bare (0001)-oriented ruthenium surface, Cl atom (in Cl4W; bonded to W, and to Ru of the surface; one of 3 alike) of reacted WCl6 (split into Cl4W (on Ru) and 2 × Cl (on Ru)), coverage 0.99 per nm² by r2SCAN on r2SCAN+rVV10 geometries (remark: other products may be lower) -> Bader charge of Cl (ground state) -0.50 e, Bader charge of Cl (with the core hole, counting its charge) -0.02 e, adsorbate's gain of Bader electrons with the core hole (which overstates the charge transfer) 0.77, range of the initial-state Cl 2p3/2 shifts over the like atoms (highest less lowest) 0.30 eV
zircon-type ZrSiO<sub>4</sub>, interstitial hydrogen complexed with a zirconium vacancy defect, charge -1 by r2SCAN (remark: such values missed their lab check, which had only other elements) -> initial-state Zr 3d binding-energy shift from the perfect crystal (one atom 3.3 Å from the defect's centre) -0.51 eV, initial-state Zr 3d binding-energy shift from the perfect crystal (one atom 3.8 Å from the defect's centre) -0.54 eV
β-silicon nitride, titanium at the silicon position complexed with boron at the silicon position, in its lowest form at each charge by HSE06 (remark: not checked against measurements) -> relaxation volume (charge -1, Fermi level at the valence band top) -0.5 Å³, relaxation volume (charge -1, Fermi level at the conduction band bottom) -2.7 Å³, slope of the formation energy with tensile biaxial strain in the (001) plane (charge -1, Fermi level at the valence band top) 57 meV/%, slope of the formation energy with tensile strain under uniaxial stress along [100] (charge -1, Fermi level at the valence band top, minimum over orientations) -28 meV/%, slope of the formation energy with tensile strain under uniaxial stress along [100] (charge -1, Fermi level at the valence band top, maximum over orientations) 39 meV/%
amorphous In-Zn oxide (In:Zn = 1:2), O atom (bonded to 1 In and 3 Zn; 2.68 Å from the defect) at interstitial H (charge -1; as a hydroxyl; nearest metals Zn at 2.5 Å, Zn at 2.6 Å, Zn at 2.6 Å, In at 2.7 Å and In at 2.7 Å) by r2SCAN (remark: such values missed their lab check; a learned potential made the glass; it may ionize in a larger cell; metals trap two of the electrons, and in HSE06 such forms are almost never as stable as charge +1; includes a lasting rearrangement of the glass) -> quadrupole coupling C_Q of ¹⁷O 2.36 MHz, field-gradient asymmetry η 0.61
fluorinated wurtzite ZnO(10-10) with 11.9 F per nm², Si atom (bonded to 3 C and Cl) of intact adsorbed SiMe3Cl, coverage 0.75 per nm² by PBEsol ΔSCF on r2SCAN+rVV10 geometries (remark: not checked against measurements; the surface is metastable, as it has a lower form; at best metastable, as a reacted form is lower; a bond of the surface opens) -> core-level Si 2p3/2 binding-energy shift (relative to Si bonded to 3 C and Cl in gaseous SiMe3Cl) 0.76 eV
bare Ge(100) slab with p(2×2) dimer buckling, I atom (bonded to Hf) of intact adsorbed HfI4, coverage 0.78 per nm² by PBEsol ΔSCF on r2SCAN+rVV10 geometries (remark: not checked against measurements; less sure, as electrons probably drifted into a level that the hole pulls down; a charge-transfer final state, so the main line may lie higher) -> core-level I 3d5/2 binding-energy shift (relative to I bonded to Hf in gaseous HfI4) -1.81 eV
HZO (HfZrO<sub>4</sub>) in Pc, tungsten at the hafnium position complexed with strontium at the hafnium position, polar orthorhombic phase, Hf and Zr in alternate (001) planes, charge +1, spin 1/2, about C1 symmetry by HSE06 (remark: this charge is never the stable one) -> net spin on all the Hf atoms -0.02 electrons, net spin on all the O atoms 1.00 electrons, net spin on all the Sr atoms 0.02 electrons, net spin on all the W atoms 0.00 electrons, net spin on all the Zr atoms -0.01 electrons
atomic H adsorbed on Ni-terminated δ-Ni2Si(100) (axes b < a < c) precovered with 22.9 Ni per nm², 1.05 nm² cell by r2SCAN+rVV10//rev-vdW-DF2 (remark: the same calculation in rev-vdW-DF2 missed its lab check on clean surfaces; may include the slab's own magnetism) -> formation energy (against H2(g)) -0.59 eV, change in adsorption energy from the clean surface (positive if weaker) -0.25 eV
polar orthorhombic (Pca21) ZrO2 with Sc on 12.5% of the cation sites and compensating vacancies on 3.12% of the O sites, (001) film at 0% biaxial strain, one quasi-random Zr28Sc4O62 cell, uniform polarization reversal with oxygen crossing the cation planes, through Pbcm by r2SCAN+rVV10 -> mean travel of the anions relative to the cations 0.808 Å, effective charge of an anion over its travel -2.00 e
Pd at the Rh(111)/TiN(111) coincidence interface with Ti-terminated TiN, one solute atom per 1.00 nm², matched at 16:13 surface cells, rotated by 13.9°, TiN strained by -0.4% and -0.4% by r2SCAN (remark: this method missed its lab check; an idealized interface, with no sites tried inside the TiN; the conductor would break within itself first) -> Rice-Wang change in the work of separation per solute atom (negative if embrittling) (solute on the Rh fracture surface) -0.30 eV, change in the work of separation per area (solute on the Rh fracture surface) -0.05 J/m²
Nb4N3 in I4/mmm, Ni on N's site, the lowest of the inequivalent sites, rich limits set by the pure elements or spontaneous vacancies, ignoring other compounds by PBEsol on r2SCAN geometries (remark: not checked against measurements) -> solution energy (Nb-rich, Ni from bulk Ni) 2.33 eV, solution energy (N-rich, Ni from bulk Ni) 5.04 eV
the reaction MoCpN(CO)* → MoCpN* + CO* on Mo(110) precovered with 10.7 O per nm², 1.12 nm² cell by optB88-vdW//rev-vdW-DF2 (remark: the same calculation in rev-vdW-DF2 missed its lab check on clean surfaces' barriers; the layer has a lower arrangement that the search missed; the barrier may be far too high, as the path may not begin at the reactant's lowest pose; the layer rearranges into a higher form than its reference, and a lower one may exist; the clean surface was searched harder than the layer; it binds differently on the clean surface) -> energy of the transition state less that on the clean surface, both relative to the gas 1.99 eV
gas-phase abstraction reaction of O atoms with Ta(CH<sub>3</sub>O)<sub>5</sub> to give Ta(CH<sub>3</sub>O)<sub>4</sub>(HCHO) and OH by ωB97M-V//ωB97X-D3(BJ) (remark: this method missed its lab check on transition metals' reaction enthalpies) -> reaction enthalpy at 298 K -39.0 kJ/mol, Gibbs energy of reaction at 100 °C and 1 bar -50.3 kJ/mol, Gibbs energy of reaction at 200 °C and 1 bar -53.6 kJ/mol, Gibbs energy of reaction at 300 °C and 1 bar -57.0 kJ/mol, Gibbs energy of reaction at 400 °C and 1 bar -60.5 kJ/mol
third transition state in the aqueous cleavage of the Si-H bond of Si(OH)3-H by water (helped by NH3), 3 further explicit waters, etchant at 1 mol/L, associative path; at this point: H transfer by ωB97M-V/SMD//B3LYP-D4 -> intrinsic atomic orbital charge on the central Si 1.91 e, intrinsic atomic orbital charge on the leaving H -0.43 e
monoclinic HfO2 in P21/c, Nb on Hf's site next to a vacancy of O, charge 0, spin 1/2, on the O site with 4 Hf at a mean 2.20 Å, about C1 symmetry, nucleus: Hf with 7 O at 2.04 to 2.24 Å, 3.4 Å from the atom with the most spin by r2SCAN on HSE06 geometries -> net spin on the atom (in its Voronoi cell) 0.006 electrons
a-InGaO (In:Ga = 1:1), In atom (neighbours O at 2.09, 2.14, 2.19, 2.26, 2.34 and 2.52 Å; nearest metal In at 3.13 Å; 2.22 Å from the defect) at an O vacancy (charge +2; the missing O was bonded to 4 In; nearest metals In at 2.1 Å, In at 2.2 Å, In at 2.2 Å, In at 2.2 Å and Ga at 3.4 Å) by r2SCAN ΔSCF (remark: not checked against measurements; a learned potential made the glass; without the cell's charged background, about 0.2 eV higher per unit of positive charge) -> core-level In 3d binding-energy shift (relative to its element's mean in the defect-free film) 0.41 eV
amorphous Ga-Zn oxide (Ga:Zn = 2:1), O atom (bonded to 2 Ga and 2 Zn; to 2 Ga and 1 Zn without the defect; 2.64 Å from the defect) at interstitial H (charge -1; as H on metal; nearest metals Ga at 1.6 Å, Ga at 2.5 Å, Zn at 2.6 Å, Ga at 2.9 Å and Ga at 3.1 Å) by r2SCAN (remark: such values missed their lab check; a learned potential made the glass; usually not the lowest form at this charge) -> quadrupole coupling C_Q of ¹⁷O 3.55 MHz, field-gradient asymmetry η 0.88
cubic Y2O3 in Ia-3, Al on Y's site next to Si on Y's site, in its lowest form at each charge by DD-r2SCAN (remark: not checked against measurements) -> relaxation volume (charge -1, Fermi level at the valence band top) -8.7 Å³, relaxation volume (charge -1, Fermi level at the conduction band bottom) -13.4 Å³, slope of the formation energy with tensile biaxial strain in the (001) plane (charge -1, Fermi level at the valence band top, minimum over orientations) 46 meV/%, slope of the formation energy with tensile biaxial strain in the (001) plane (charge -1, Fermi level at the valence band top, maximum over orientations) 111 meV/%, slope of the formation energy with tensile strain under uniaxial stress along [110] (charge -1, Fermi level at the valence band top, minimum over orientations) 4 meV/%, slope of the formation energy with tensile strain under uniaxial stress along [110] (charge -1, Fermi level at the valence band top, maximum over orientations) 76 meV/%
NiCl<sub>2</sub>(10-14) with a single NiCl<sub>2</sub> unit added, reaction Ni* + DME(g) → Ni(DME)* (DME = 1,2-dimethoxyethane) at the added Ni atom (originally bonded to 4 Cl), 1.44 nm² cell by ωB97M-V//r2SCAN+rVV10 (remark: not checked against measurements) -> reaction energy of the ligand's uptake -1.87 eV
initial intermediate of In-P bond oxidation by H<sub>2</sub>O<sub>2</sub> in the InP cluster In(OH)<sub>2</sub>(H<sub>2</sub>O)-PH<sub>2</sub> in water, no further explicit waters, etchant at 1 mol/L, multistep oxidation; at this point: with the bond whole and no new group other than water on the metal by ωB97M-V/SMD//B3LYP-D4 -> In-P Wiberg bond order (bond to the leaving group) 0.57, intrinsic atomic orbital charge on the central In 1.52 e, intrinsic atomic orbital charge on the leaving P 0.23 e
W-site Ag in amorphous Ni<sub>55</sub>W<sub>45</sub>, mean over sites by PBEsol on r2SCAN geometries (remark: not checked against measurements; a learned potential made the glass; only 1 site gave a value; sites were chosen for an easy hop of the host's atom) -> binding energy to a neighbouring W vacancy (positive if they attract) 0.26 eV, barrier to hop into a neighbouring W vacancy 0.31 eV
amorphous In-Ga-Zn oxide (In:Ga:Zn = 2:1:3), O atom (of a hydroxyl; neighbours Ga at 2.02 Å (which has 6 O), Zn at 2.08 Å (4 O); H at 0.987 Å; 0.99 Å from the defect) at interstitial H (charge +1; as a hydroxyl; nearest metals Zn at 2.3 Å, Ga at 2.5 Å, Ga at 2.6 Å, In at 2.6 Å and In at 2.9 Å) by r2SCAN ΔSCF (remark: a learned potential made the glass; without the cell's charged background, about 0.2 eV higher per unit of positive charge) -> core-level O 1s binding-energy shift (relative to its element's mean in the defect-free film) 1.19 eV
an O vacancy near the interface of amorphous Al2O3 on ZnO(11-20), 2.3 Å into the amorphous Al2O3 from interface 2, at a site bonded to 3 Al by HSE06 (remark: one site in one model; one charge is only metastable; not converged with the cell's size; this method missed its lab check) -> transition level above valence band of ZnO (+1/0) 2.65 eV, transition level below conduction band of ZnO (+1/0) -0.13 eV, transition level above valence band of amorphous Al2O3 (+1/0) 3.11 eV, transition level below conduction band of amorphous Al2O3 (+1/0) 2.33 eV
Hf(NMe2)4 adsorbed on hydroxylated MgO(111), with 13.1 bridging OH per nm², coverage 1.09 per nm², intact by r2SCAN+rVV10 -> deformation energy of the surface 0.73 eV, deformation energy of the adsorbate 1.05 eV, interaction energy of the deformed adsorbate and surface -2.70 eV, nonlocal dispersion term of the adsorption energy -0.90 eV
In-Ga-Zn oxide (amorphous, 1:2:1 metal atomic ratio), Zn atom (bonded to 4 O; 2.53 Å from the defect) at interstitial H (charge -1; as a hydroxyl; nearest metals Zn at 2.5 Å, Zn at 2.5 Å, Ga at 2.6 Å, Ga at 2.6 Å and Ga at 2.9 Å) by r2SCAN (remark: such values missed their lab check; a learned potential made the glass; metals trap two of the electrons, and in HSE06 such forms are almost never as stable as charge +1; includes a lasting rearrangement of the glass; the sign means little, as η is near 1) -> quadrupole coupling C_Q of ⁶⁷Zn 19.8 MHz, field-gradient asymmetry η 0.98
amorphous In-Zn oxide (In:Zn = 5:1), In atom (bonded to 6 O at 2.14 to 2.29 Å), defect-free, quenched sample 7 by LAK on r2SCAN geometries (remark: such values missed their lab check, which had only other elements; a learned potential made the glass) -> quadrupole coupling C_Q of ¹¹⁵In 150 MHz
a-InGaO (In:Ga = 2:1), Ga atom (bonded to 5 O; 1.85 Å from the defect) at an O vacancy (charge 0; the missing O was bonded to 2 In and 2 Ga; nearest metals In at 1.8 Å, Ga at 1.8 Å, In at 2.1 Å, Ga at 2.3 Å and Ga at 3.7 Å) by r2SCAN (remark: such values missed their lab check; a learned potential made the glass) -> quadrupole coupling C_Q of ⁷¹Ga 13.2 MHz, field-gradient asymmetry η 0.84
hafnon (hafnium silicate), oxygen vacancy defect complexed with yttrium at the hafnium position, charge 0, spin 1/2, about Cs symmetry, nucleus: Y with 7 O at 2.17 to 2.36 Å, part of the defect, 3.66 Å from the atom with the most spin by PBEsol on HSE06 geometries (remark: this charge is never the stable one; the isotropic part lacks core polarization) -> isotropic ⁸⁹Y hyperfine coupling a -12.2 MHz, axial ⁸⁹Y hyperfine coupling b (A∥ = a + 2b) -2.45 MHz
Sn at the coincidence interface of Mo(110) with Ti(0001), substituting on the most open Mo site, one solute atom per 1.05 nm², matched at 15:14 surface cells, rotated by 0.4°, Ti strained by 1.4% and -0.6% by r2SCAN (remark: not checked against measurements; an idealized interface, with no sites tried inside the Ti; the partner has distorted; a lower, rearranged form isn't counted) -> segregation energy from a substitutional site in bulk Mo (negative if bound) -0.61 eV
aqueous oxidation of the Si-Si bond of Si(BH3⁻)(SiH3)(OH)-SiH3 (a cluster model of silicon with boron) by peracetic acid, 3 further explicit waters, etchant at 1 mol/L, one-step oxidation by ωB97M-V/C-PCM//B3LYP-D4 (remark: this method missed its lab check; the change with temperature is unreliable) -> log10 of the Eyring rate per bond in s⁻¹ (80 °C, 1 mol/L of etchant) -2.7
reaction MoF₅* + SiI₃* → MoF₄* + SiFI₃* on Si-terminated hexagonal MoSi₂(101̄1) by harmonic transition-state theory on rev-vdW-DF2 (remark: this method missed its lab check on barriers; the surface itself rearranges; an adsorbate has partly split; the path's real top is probably higher; only an estimate, as no saddle converged) -> log10 of the forward rate constant in s⁻¹ (200 °C, per site at unit coverages) -5.0, log10 of the forward rate constant in s⁻¹ (300 °C, per site at unit coverages) -1.7, log10 of the forward rate constant in s⁻¹ (400 °C, per site at unit coverages) 0.7
amorphous Ga<sub>2</sub>O<sub>3</sub>, O atom (bonded to 4 Ga; to 3 Ga without the defect; 2.76 Å from the defect) at an O vacancy holding one H (charge -1; as H on metal; the missing O was bonded to 3 Ga; nearest metals Ga at 1.6 Å, Ga at 1.9 Å, Ga at 2.1 Å, Ga at 3.2 Å and Ga at 3.4 Å) by r2SCAN (remark: such values missed their lab check; a learned potential made the glass; metals trap two of the electrons) -> quadrupole coupling C_Q of ¹⁷O 4.01 MHz, field-gradient asymmetry η 0.40